DFT results

| crystal | space group | system | functional | remark | result |
|---|---|---|---|---|---|
| Mn₂HfAs₂ | No. 139 | (110)-plane biaxial strain: +1% | MS1 | - | near-Fermi-level density of states (DOS, window half-width ≈ 0.2 eV) 0.729 states/eV per atom |
| CsAlS2 | C2/c | -2.25% uniaxial strain along [010], other dimensions held | GW (G0W0 from HSE06) | - | calculated minimum direct energy gap 5.743 eV |
| ScKTe₂ | No. 194 | - | r²SCAN | - | hole eff. mass (directional harmonic avg.) 0.352 m0; modulus of rigidity (Hill average) 20.00 GPa; isotropic Young's modulus in the Voigt–Reuss–Hill (VRH) scheme 49.90 GPa; elastic tensor component C11 61.62 GPa; elastic tensor component C12 20.94 GPa |
| NiMnBaAs₂ | No. 119 | FM configuration | BEEF-vdW | - | net spin moment 0.60 μB/atom |
| Sn₂ZrS₄Se₂ | No. 8 | +0.8% strain applied along the [010] axis | rev-vdW-DF2 | - | volume 24.3 Å³/atom |
| RbAsS₃ | No. 71 | constrained to the CsAsS₃ lattice | r²SCAN | doubtful | hole eff. mass (directional harmonic avg.) 1.339 m0 |
| GaCoAu₄ | No. 65 | - | PBEsol | - | lowest Γ-point phonon frequency excluding acoustic modes (imaginary reported as negative) 65.36 cm⁻¹ |
| Mg2ZnCoF8 | P-1 | +3.38% shear strain between [100] and [001] | r²SCAN | - | mean nearest-neighbor separation 1.982 Å; shortest bond length from Co to its first coordination sphere 1.976 Å; largest Co–ligand distance in the first coordination shell 2.068 Å |
| In₄AuPdLa₁₂ | No. 189 | (0001)-plane biaxial strain: -1.5% | PBEsol | doubtful | strain energy 2.123 meV atom⁻¹ |
| C20H14S2 | P21/c | at 4 GPa | HSE06+D3 | - | unit cell dimension a 13.13 Å; b 6.784 Å; c lattice constant 6.846 Å; mass density 1.749 g/cm^3; mean nearest-neighbor separation 1.198 Å; shortest bond length from C to its first coordination sphere 1.078 Å |
| SnCdAg₂S₂Se₂ | No. 39 | - | PET-MAD-S 1.6 (machine-learned potential) | - | volume 26.6 Å³/atom |
| Pd₃Au | No. 65 | pressurized to 4.5 GPa | optB88-vdW | - | volume 15.7 Å³/atom |